DFT results

α-cristobalite SiO2(101) at a hydroxyl coverage of 4.9 nm⁻² (one OH per silanol Si), reaction O-SiH(NMe2)(OH)* + H2O → O-SiH(OH)2* + HNMe2 (co-reactant's ligand exchange; following O-H* + SiH(NMe2)3 → O-SiH(NMe2)2* + HNMe2 and then O-SiH(NMe2)2* + H2O → O-SiH(NMe2)(OH)* + HNMe2; the grafted Si is bonded to one O of the surface), 1.63 nm² supercell by r²SCAN+rVV10 (remark: this method missed its lab check on barriers; a higher saddle may lie on the way) -> barrier height ΔE‡ referenced to the adsorbed reactant state 0.79 eV, barrier height measured from the separated reactants -0.11 eV
otherwise H-terminated Ge(001)-(2×1), reaction I* + H* → HI(g) (recombinative desorption) at neighbouring atoms of two dimers in one row (Ge-I and Ge-H), 2.56 nm² surface cell by RPBE//r²SCAN+rVV10 (remark: r2SCAN+rVV10 missed its lab check on barriers; no saddle was found) -> forward reaction barrier, E_a,fwd 1.89 eV
Br-terminated Si(100)-(2×1), one Br per dimer atom, etch step (*Si)2SiBr2 + Br2(g) → (*Si)SiBr3 + *SiBr (Br2 breaking the Si-Si back bond; once the site has reacted with 1 Br2), 1.18 nm² surface cell by HSE06-D3(BJ)//r²SCAN+rVV10 (remark: r2SCAN+rVV10 missed its lab check on barriers; a higher saddle may lie on the way; a lower path may exist; includes the strain of a crowded layer; one ligand starts as a bridge to another atom; other bonds change too; the saddle covers only a later part of the step) -> intrinsic barrier from the adsorbed state 1.36 eV, E_TS − E_separated reactants 1.00 eV, largest cumulative energy rise between any state and a later one on the reaction pathway 1.36 eV
amorphous Si3N4 slab bearing 4.3 NH2 and 4.3 NH per square nanometer of surface, etch step (*N)Si(OH)3 + H2O(g) + H2O(g) → *NH + H2O(g) + Si(OH)4(g) (H2O breaking the last Si-N back bond, with a second H2O as the proton's relay; once the site has reacted with 2 H2O), Si site with initial Si-O bond lengths of 1.62, 1.64 and 1.64 Å and Si-N of 1.75 Å, cleavage of the 1.75 Å bond, 1.16 nm² surface cell by RPBE//r²SCAN+rVV10 (remark: r2SCAN+rVV10 missed its lab check on barriers; a higher saddle may lie on the way; a lower path may exist; its edge-sharing tetrahedra may be unusually reactive; one patch of a glass that a learned potential made; one site of one small amorphous model; the surface is metastable, as it has a lower form) -> ΔE‡ relative to the adsorbed reactants 2.64 eV, energy of the transition state with respect to the infinitely separated reactants 2.19 eV, reverse barrier from the adsorbed products 3.33 eV